Calculated properties

crystal, symmetry, case, theory, result
β-MoGe2, #139, shear strain of +4.5% between the [001] and [100] directions, WC, electronic DOS in a window of about ±0.2 eV centered on the Fermi energy 0.267 states/eV per atom; mean carrier speed at the Fermi energy 4.013 10⁵ m/s; elastic strain energy 14.08 meV atom⁻¹; shear stress component 6.704 GPa
rhombohedral Pd3PtSr2, #166, -0.8% (10-10) biaxial strain, HSE06, electronic DOS in a window of about ±0.2 eV centered on the Fermi energy 0.301 states/eV per atom; elastic strain energy 1.323 meV atom⁻¹; avg. in-plane stress (+ = tension) -1.276 GPa